DFT results

According to r2SCAN meta-GGA, D022 NbPd3 [I4/mmm] has an rms atomic displacement of niobium per Cartesian direction at 0 K of 0.035 angstrom and an rms atomic displacement of palladium per Cartesian direction at 0 K of 0.034 angstrom. At the r2SCAN+rVV10 level, Mg2TeSe [R3m] shows an rms atomic displacement of magnesium per Cartesian direction at 0 K of 0.062 angstrom, an rms atomic displacement of tellurium per Cartesian direction at 0 K of 0.044 angstrom and an rms atomic displacement of selenium per Cartesian direction at 0 K of 0.047 angstrom. At the r2SCAN meta-GGA level, fingerite (Cu11V6O26) shows an rms atomic displacement of copper per Cartesian direction at 0 K of 0.044 angstrom, an rms atomic displacement of vanadium per Cartesian direction at 0 K of 0.038 angstrom and an rms atomic displacement of oxygen per Cartesian direction at 0 K of 0.059 angstrom. According to r2SCAN meta-GGA, ThCu2P2 [P-3m1] has an rms atomic displacement of thorium per Cartesian direction at 0 K of 0.028 angstrom, an rms atomic displacement of copper per Cartesian direction at 0 K of 0.049 angstrom and an rms atomic displacement of phosphorus per Cartesian direction at 0 K of 0.046 angstrom. According to r2SCAN+U, CaLaFeTiO6 [Pc] has an rms atomic displacement of calcium per Cartesian direction at 0 K of 0.050 angstrom, an rms atomic displacement of lanthanum per Cartesian direction at 0 K of 0.034 angstrom, an rms atomic displacement of iron per Cartesian direction at 0 K of 0.038 angstrom, an rms atomic displacement of titanium per Cartesian direction at 0 K of 0.038 angstrom and an rms atomic displacement of oxygen per Cartesian direction at 0 K of 0.057 angstrom. According to r2SCAN+rVV10, FeZr6Cl14 [Cmce] has an rms atomic displacement of iron per Cartesian direction at 0 K of 0.036 angstrom, an rms atomic displacement of zirconium per Cartesian direction at 0 K of 0.039 angstrom and an rms atomic displacement of chlorine per Cartesian direction at 0 K of 0.059 angstrom. At the r2SCAN+rVV10 level, Sr3InP3 [Pnma] shows an rms atomic displacement of strontium per Cartesian direction at 0 K of 0.044 angstrom, an rms atomic displacement of indium per Cartesian direction at 0 K of 0.039 angstrom and an rms atomic displacement of phosphorus per Cartesian direction at 0 K of 0.053 angstrom. At the r2SCAN meta-GGA level, HfZrRh2Sb2 [R3m] shows an rms atomic displacement of hafnium per Cartesian direction at 0 K of 0.029 angstrom, an rms atomic displacement of zirconium per Cartesian direction at 0 K of 0.034 angstrom, an rms atomic displacement of rhodium per Cartesian direction at 0 K of 0.033 angstrom and an rms atomic displacement of antimony per Cartesian direction at 0 K of 0.032 angstrom. According to r2SCAN meta-GGA, Mg2AlO2(BO3) [Pbam] has an rms atomic displacement of magnesium per Cartesian direction at 0 K of 0.047 angstrom, an rms atomic displacement of aluminum per Cartesian direction at 0 K of 0.043 angstrom, an rms atomic displacement of boron per Cartesian direction at 0 K of 0.049 angstrom and an rms atomic displacement of oxygen per Cartesian direction at 0 K of 0.050 angstrom. At the r2SCAN+rVV10 level, Hf2ZrS6 [C2/m] shows an rms atomic displacement of hafnium per Cartesian direction at 0 K of 0.035 angstrom, an rms atomic displacement of zirconium per Cartesian direction at 0 K of 0.042 angstrom and an rms atomic displacement of sulfur per Cartesian direction at 0 K of 0.049 angstrom. According to r2SCAN meta-GGA, L11 PtCu [R-3m] has an rms atomic displacement of platinum per Cartesian direction at 0 K of 0.028 angstrom and an rms atomic displacement of copper per Cartesian direction at 0 K of 0.044 angstrom. According to r2SCAN+U, CaMn2O4 [Pbcm] has an rms atomic displacement of calcium per Cartesian direction at 0 K of 0.045 angstrom, an rms atomic displacement of manganese per Cartesian direction at 0 K of 0.040 angstrom and an rms atomic displacement of oxygen per Cartesian direction at 0 K of 0.055 angstrom. At the r2SCAN meta-GGA level, LuNiAl2 [Cmcm] shows an rms atomic displacement of lutetium per Cartesian direction at 0 K of 0.033 angstrom, an rms atomic displacement of nickel per Cartesian direction at 0 K of 0.041 angstrom and an rms atomic displacement of aluminum per Cartesian direction at 0 K of 0.050 angstrom. At the r2SCAN meta-GGA level, CaBiO2Cl [P21/m] shows an rms atomic displacement of calcium per Cartesian direction at 0 K of 0.049 angstrom, an rms atomic displacement of bismuth per Cartesian direction at 0 K of 0.033 angstrom, an rms atomic displacement of oxygen per Cartesian direction at 0 K of 0.059 angstrom and an rms atomic displacement of chlorine per Cartesian direction at 0 K of 0.064 angstrom. According to r2SCAN meta-GGA, CaCd2 [Imma] has an rms atomic displacement of calcium per Cartesian direction at 0 K of 0.059 angstrom and an rms atomic displacement of cadmium per Cartesian direction at 0 K of 0.046 angstrom. At the r2SCAN meta-GGA level, Li2BeCl4 [Pnma] shows an rms atomic displacement of lithium per Cartesian direction at 0 K of 0.109 angstrom, an rms atomic displacement of beryllium per Cartesian direction at 0 K of 0.072 angstrom and an rms atomic displacement of chlorine per Cartesian direction at 0 K of 0.060 angstrom. At the r2SCAN+rVV10 level, CdZn3Se4 [Amm2] shows an rms atomic displacement of cadmium per Cartesian direction at 0 K of 0.046 angstrom, an rms atomic displacement of zinc per Cartesian direction at 0 K of 0.049 angstrom and an rms atomic displacement of selenium per Cartesian direction at 0 K of 0.043 angstrom. At the r2SCAN meta-GGA level, TiPd4Al5 [P4/mmm] shows an rms atomic displacement of titanium per Cartesian direction at 0 K of 0.043 angstrom, an rms atomic displacement of palladium per Cartesian direction at 0 K of 0.040 angstrom and an rms atomic displacement of aluminum per Cartesian direction at 0 K of 0.051 angstrom. At the r2SCAN+rVV10 level, Mn2Se3S [Pm] shows an rms atomic displacement of manganese per Cartesian direction at 0 K of 0.043 angstrom, an rms atomic displacement of selenium per Cartesian direction at 0 K of 0.042 angstrom and an rms atomic displacement of sulfur per Cartesian direction at 0 K of 0.051 angstrom. At the r2SCAN+rVV10 level, AgPSe3 [C2/m] shows an rms atomic displacement of silver per Cartesian direction at 0 K of 0.058 angstrom, an rms atomic displacement of phosphorus per Cartesian direction at 0 K of 0.051 angstrom and an rms atomic displacement of selenium per Cartesian direction at 0 K of 0.050 angstrom. At the r2SCAN meta-GGA level, NiPtSi2 [P21/m] shows an rms atomic displacement of nickel per Cartesian direction at 0 K of 0.042 angstrom, an rms atomic displacement of platinum per Cartesian direction at 0 K of 0.029 angstrom and an rms atomic displacement of silicon per Cartesian direction at 0 K of 0.047 angstrom. At the r2SCAN meta-GGA level, BaDy2PdO5 [P4/mbm] shows an rms atomic displacement of barium per Cartesian direction at 0 K of 0.036 angstrom, an rms atomic displacement of dysprosium per Cartesian direction at 0 K of 0.030 angstrom, an rms atomic displacement of palladium per Cartesian direction at 0 K of 0.031 angstrom and an rms atomic displacement of oxygen per Cartesian direction at 0 K of 0.059 angstrom. At the r2SCAN+U level, NiMn4O8 [C2/m] shows an rms atomic displacement of nickel per Cartesian direction at 0 K of 0.040 angstrom, an rms atomic displacement of manganese per Cartesian direction at 0 K of 0.038 angstrom and an rms atomic displacement of oxygen per Cartesian direction at 0 K of 0.051 angstrom. At the r2SCAN meta-GGA level, FeTiTe [F-43m] shows an rms atomic displacement of iron per Cartesian direction at 0 K of 0.037 angstrom, an rms atomic displacement of titanium per Cartesian direction at 0 K of 0.041 angstrom and an rms atomic displacement of tellurium per Cartesian direction at 0 K of 0.031 angstrom.